First-principles data

Q: What does r2SCAN+rVV10 give for the etch step (*Si)(*SiH)2SiH + H2O(g) → (*Si)(*SiH)SiH(OH) + *SiH2 (H2O breaking the Si-Si chain bond) on H/Si(110) at a coverage of one H on every top-layer Si atom (periodic slab with a lateral area of 1.25 nm²) (remark: its k-points omit Γ, so the gap may be too wide)?
A: The theoretical gap of the thin slab with its surface states (before the step) is 2.07 eV, the theoretical gap of the thin slab with its surface states (at the transition state) is 1.86 eV and the theoretical gap of the thin slab with its surface states (with the products adsorbed) is 2.06 eV.

Task: estimate the r2SCAN+rVV10 result for an isolated Mo adatom on Al(100) (remark: this method missed its lab check on barriers; the adatom is metastable, as it's lower once it enters or rearranges the surface; functionals disagree on its spin).
Answer: barrier for exchange with a surface atom 0.172 eV

Q: What does r2SCAN+rVV10 give for a surface Co atom (bonded to H and 9 Co, and to P of the adsorbate; 0.1 Å above the adsorbate-free surface's top heavy atom; one of 2 alike) beside reacted PH3 (split into PH2 (on Co) and H (on Co)) on bare Co(0001) (coverage 1.19 per nm²) (remark: other products may be lower)?
A: The bond length Co-H is 1.65 Å, the shortest bond length Co-Co is 2.42 Å, the longest bond length Co-Co is 2.59 Å and the bond length Co-P (to the adsorbate) is 2.18 Å.

Q: What does transition-state theory on r2SCAN+rVV10 give for benzotriazole adsorbed on bare TiN(100) (1.16 nm² cell, gas at 10 Pa) (remark: not checked against measurements)?
A: The log10 of the equilibrium fractional coverage by the intact molecule, ignoring reactions (250 °C) is 0.0.

Q: What does r2SCAN give for an O atom (bonded to 3 In and 1 Ga; 3.62 Å from the defect) at an O vacancy holding one H (charge -1; as H on metal; the missing O was bonded to 2 In and 1 Ga; nearest metals Ga at 1.5 Å, In at 1.7 Å, In at 2.3 Å, Ga at 3.8 Å and In at 3.9 Å) in a-InGaZnO (In:Ga:Zn = 2:1:1) (remark: such values missed their lab check; a learned potential made the glass; metals trap two of the electrons, and in HSE06 such forms are almost never as stable as charge +1)?
A: The quadrupole coupling C_Q of ¹⁷O is 2.92 MHz and the field-gradient asymmetry η is 0.76.

Q: What does r2SCAN+rVV10 give for the reaction Ga(SCH3)* + 2 F* → Ga vacancy + GaF2(SCH3)(g) at a top Ga atom (originally bonded to 3 F and 2 O) on β-Ga₂O₃(010) slab with a fluorinated surface holding 11.6 F per nm² (lateral cell area of 1.37 nm²) (remark: not checked against measurements; the surface is metastable, as it has a lower form)?
A: The desorption energy of the etch product is 5.56 eV.

Q: What does transition-state theory on rev-vdW-DF2 on r2SCAN+rVV10 geometries give for a single NH₃ molecule on pristine free-standing 2D SiO₂ (hexagonal bilayer) (remark: not checked against measurements; rough, by a factor of ten or more; no tunnelling)?
A: The log10 of the rate of crossing the barrier through the sheet in s⁻¹ (per opening, from the gas at 1 bar, 25 °C) is -11.7 and the log10 of the rate of crossing the barrier through the sheet in s⁻¹ (per opening, from the gas at 1 bar, 400 °C) is -2.2.

Q: What does RPBE//rev-vdW-DF2 give for the reaction Rh(acac)(CO)* → Rh(acac)* + CO* on Si-terminated MnP-type RhSi(011) (axes b < a < c) (acac: acetylacetonate)?
A: The activation barrier from the adsorbed reactant is 0.84 eV.

Q: What does HSE06 give for regular network Zn-O bond near the interface of a-InGaZn₄O₇ with an a-Al₂O₃ overlayer (0.1 Å into the amorphous InGaZn4O7 from interface 2, total charge 0, reaction: Zn-O + H2O → Zn-OH + H-O) (remark: one path at one site in one model; the bonds that change differ from those named; an end point may not be fully relaxed; more than one step, with one saddle converged; the path dips below its end; not checked against measurements)?
A: The reverse barrier is 0.68 eV.

Q: What does HSE06 on r2SCAN geometries give for an In atom (bonded to 5 O; 3.40 Å from the defect) at an O vacancy (charge 0; the missing O was bonded to 1 In, 1 Ga and 1 Zn; nearest metals Ga at 1.7 Å, Zn at 1.8 Å, In at 2.4 Å, Zn at 3.2 Å and In at 3.4 Å) in amorphous InGaZnO₄ (remark: such values missed their lab check, which had only other elements; a learned potential made the glass)?
A: The quadrupole coupling C_Q of ¹¹⁵In is 273 MHz.

Q: What does CCSD(T)//ωB97X-D3(BJ) give for the dissociation of gaseous MgI into Mg and I atoms (remark: not checked against measurements)?
A: The bond dissociation energy at 0 K is 1.85 eV.

Q: What does r2SCAN on HSE06 geometries give for an O atom occupying a P lattice site in zincblende indium(III) phosphide (charge 0, spin 1/2, about Td symmetry, nucleus: P with 4 In at 2.56 Å, 7.23 Å from the atom with the most spin, mean of 12 alike, the lower in isotropic coupling's size of 2 such) (remark: the isotropic part lacks core polarization)?
A: The isotropic ³¹P hyperfine coupling a is 3.30 MHz and the axial ³¹P hyperfine coupling b (A∥ = a + 2b) is 0.30 MHz.

Task: estimate the HISS result for an H at an O vacancy site in amorphous In Ga oxide with In and Ga in the atomic ratio 3:1 (mean over sites, E_F = E_CBM, vs. ½O₂ and ½H₂) (remark: a learned potential made the glass; not checked against measurements; some of its traps are shallow in r2SCAN, and may ionise in a larger cell).
Answer: formation energy (charge -1) 4.93 eV

Task: estimate the r2SCAN result for near-interface oxygen vacancy in a-HfO₂/a-In₂O₃ (0.5 Å into the amorphous In2O3 from interface 2, total charge +1, reaction: H in the O vacancy → the vacancy + H on a nearby anion) (remark: one path at one site in one model; the products have a lower arrangement; not checked against measurements).
Answer: reverse barrier 0.63 eV and reaction energy (final less initial state) 0.37 eV

Task: estimate the ωB97M(2)//PBE0-D3(BJ) result for the gas-phase reaction WF4(OH)2 → WF4(OH) + OH (remark: not checked against measurements).
Answer: bond dissociation enthalpy at 298 K 373.9 kJ/mol

Task: estimate the optB88-vdW//rev-vdW-DF2 result for the CH₃C(C)CHCC/Ru(0001) adsorption system (remark: the same calculation in rev-vdW-DF2 missed its lab check).
Answer: formation energy (against CH4(g) and H2(g)) 5.65 eV

Task: estimate the ωB97M(2)//PBE0-D3(BJ) result for the gas-phase reaction SnH3(NHtBu) → SnH2 + tBuNH2 (remark: not checked against measurements).
Answer: reaction enthalpy at 298 K 72.4 kJ/mol

Q: What does RPBE-D3//r2SCAN+rVV10 give for OH adsorbed on the fluorinated wurtzite ZnO(10-10) surface with a surface F density of 11.9 nm⁻² (adsorbed as the whole molecule, 0.75 per square nanometre) (remark: not checked against measurements; the gap nearly closes, so it's sensitive to the cell and method; the surface is metastable, as it has a lower form; a bond of the surface opens)?
A: The adsorption energy (negative if bound) is -1.46 eV.

Task: estimate the transition-state theory on optB88-vdW//r2SCAN+rVV10 result for the reaction Hf(NMe2)4 → C8H23HfN4* + H* (by C-H scission; Hf(NMe2)4 = tetrakis(dimethylamido)hafnium) at a full inhibitor layer of 3-hexyne (bound by hexyne → C6H9* + ½ H2; 2.7 per nm²), less one molecule per cell, on bare Cu(111) (1.48 nm² cell, gas at 10 Pa) (remark: not checked against measurements; an unconfirmed saddle; the inhibitors move aside, over an unknown barrier; with estimated vibrations).
Answer: Arrhenius activation energy of the reaction from the adsorbed state (250 °C) 1.08 eV, log10 of the rate constant of the reaction from the adsorbed state in s⁻¹ (250 °C) -0.5, log10 of the reverse rate constant in s⁻¹ (250 °C) 11.5 and log10 of the reaction probability per collision (250 °C) -10.3

Q: What does rev-vdW-DF2 give for atomic O adsorbed on Mo(110) precovered with 6.2 Br per nm² (1.12 nm² cell) (remark: this method missed its lab check on clean surfaces)?
A: The formation energy (against H2O(g) and H2(g)) is -1.57 eV and the change in adsorption energy from the clean surface (positive if weaker) is 0.25 eV.

Task: estimate the r2SCAN result for an O atom (bonded to 2 Ga; 2.93 Å from the defect) at an O vacancy holding one H (charge -1; as H on metal; the missing O was bonded to 2 In, 1 Ga and 1 Zn; nearest metals Ga at 2.1 Å, In at 2.1 Å, Zn at 2.4 Å, In at 2.5 Å and In at 3.6 Å) in a-InGaZnO (In:Ga:Zn = 3:2:1) (remark: such values missed their lab check; a learned potential made the glass; metals trap two of the electrons, and in HSE06 such forms are almost never as stable as charge +1; includes a lasting rearrangement of the glass).
Answer: quadrupole coupling C_Q of ¹⁷O 4.53 MHz and field-gradient asymmetry η 0.58

Q: What does r2SCAN-D4//ωB97X-D3(BJ) give for the gas-phase dissociative electron attachment e⁻ + ZrCpMe2 → ZrMe2 + Cp⁻ (remark: not checked against measurements; a ground state's spin is unsure)?
A: The thermochemical threshold energy at 0 K is 2.61 eV.

Q: What does PBEsol on HSE06 geometries give for an O vacancy (charge 0; 0.9 Å into the amorphous HfO2 from the interface; nearest its centre are Si at 1.4 Å, Hf at 1.9 Å and O at 2.5 Å) in a stack of HfO₂ layer on the (001) surface of silicon (remark: atoms' shifts narrowly missed their lab check; one small model of the interface)?
A: The initial-state Si 2p binding-energy shift caused by the defect (one atom 1.4 Å from the defect's centre) is -0.63 eV, the initial-state Hf 4f binding-energy shift caused by the defect (one atom 1.9 Å from the defect's centre) is 0.31 eV, the initial-state O 1s binding-energy shift caused by the defect (one atom 2.5 Å from the defect's centre) is -0.07 eV, the initial-state O 1s binding-energy shift caused by the defect (one atom 2.6 Å from the defect's centre) is -0.23 eV, the initial-state O 1s binding-energy shift caused by the defect (one atom 2.7 Å from the defect's centre) is 0.16 eV and the initial-state Si 2p binding-energy shift caused by the defect (one atom 3.0 Å from the defect's centre) is -0.05 eV.

Q: What does HSE06-D3(BJ)//r2SCAN+rVV10 give for bis(ethylcyclopentadienyl)ruthenium adsorbed on a full inhibitor layer of acetylacetone (enol) (bound by Hacac + OH* → C5H7O2* + H2O; 3.1 per nm²) on amorphous Ta₂O₅ with 4.7 OH per 100 Å² of surface (lateral cell area: 1.27 nm²) (remark: not checked against measurements; crowded by its periodic images; one patch of a glass that a learned potential made; the slab has a lower form)?
A: The molecular adsorption energy (negative if bound) is -0.95 eV.